Simulation summary

gaseous AuF3, name: gold trifluoride; binary-encounter-Bethe (BEB) theory on G0W0 levels//ωB97X-D3(BJ) (remark: not checked against measurements); total electron-impact ionization cross section at the peak 8.97 Å²; electron energy at the ionization cross section maximum 107 eV
amorphous In-Ga-Zn oxide (In:Ga:Zn = 10:1:1), O atom (neighbours In at 2.05 Å (which has 5 O), In at 2.09 Å (6 O), In at 2.10 Å (4 O); 2.18 Å from the defect) at an O vacancy (charge +2; the missing O was bonded to 4 In; nearest metals In at 2.2 Å, In at 2.4 Å, In at 2.7 Å, In at 2.8 Å and In at 3.5 Å), 1 eV broadening, energy scale calibrated to ZnO's measured peak; LAK with a full core hole on r2SCAN geometries (remark: such values missed their lab check; a learned potential made the glass); energy position of peak 5 of 5 in the O K-edge X-ray absorption near-edge structure 546.8 eV
monoclinic HfO₂(001)/amorphous SiO₂ stack, Hf atom (bonded to 7 O at 2.06 to 2.25 Å; 2.7 Å from the defect's centre; 4.1 Å into the monoclinic HfO2 from the interface) at interstitial H (charge +1; 5.6 Å into the monoclinic HfO2 from the interface) in a stack; HSE06 ΔSCF (remark: atoms' shifts narrowly missed their lab check; one small model of the interface; the frozen core made Hf's shifts 21% too large in test molecules); Hf 4f chemical shift relative to the same atom in the absence of the defect 0.43 eV
α-cristobalite SiO2(101) with 4.9 single silanols per nm², etch step (*NH)(*O)2SiF + HF(g) + NH3(g) → (*O)2SiF2···*NH2 + NH3(g) (HF adding across the Si-N back bond, with NH3 as the proton's relay; NH in place of one of the site's O neighbours), 1.63 nm² cell; r2SCAN+rVV10 (remark: not checked against measurements; a proton is already shared or passed in the adsorbed state); combined adsorption energy of the two reactant molecules before reaction (negative = exothermic) -1.63 eV
V_O near the SiO₂/relaxed Si₀.₅Ge₀.₅(001) interface, 0.1 Å into the Si0.5Ge0.5 from interface 1, total charge 0, reaction: Si-Si + H2 → Si-H + H-Si; HSE06 (remark: one path at one site in one model; the reactants have a lower arrangement; not checked against measurements); ETS − EIS 1.55 eV; reaction energy, ΔE -0.24 eV
reaction Ni(Me-amd)2* → Ni(Me-amd)* + Me-amd* on Al/Ni-terminated NiAl(110) precovered with 21.9 Ni per nm², 1.64 nm² cell, Me-amd: N,N'-dimethylacetamidinate; optB88-vdW//rev-vdW-DF2 (remark: the same calculation in rev-vdW-DF2 missed its lab check on clean surfaces' barriers; DFT didn't follow the whole path); ETS − E(gas-phase reactant) -4.22 eV
tetragonal (P42/nmc) Hf0.5Zr0.5O2 with Sc on 6.25% of the cation sites and P on 6.25% of the cation sites, stress-free, one quasi-random Hf14Zr14Sc2P2O64 cell; HSE06 (remark: not checked against measurements; the tetragonal cell is distorted, and is tetragonal only on average); shortest pseudocubic lattice parameter 5.074 Å; pseudocubic lattice parameter bpc, with apc ≤ bpc ≤ cpc 5.100 Å; largest of the three pseudocubic cell lengths 5.184 Å
GaAs, W atom occupying a Ga lattice site, in its lowest form at each charge; DD-r2SCAN (remark: the spin is unsure); lowest principal value of the force dipole tensor at defect charge q = 0 (positive when it dilates the crystal) 1.2 eV; middle principal value of the elastic dipole tensor Pij at q = 0 (positive = expands the crystal) 1.2 eV; largest eigenvalue of the defect force-dipole tensor at charge 0 (positive when the defect expands the lattice) 2.5 eV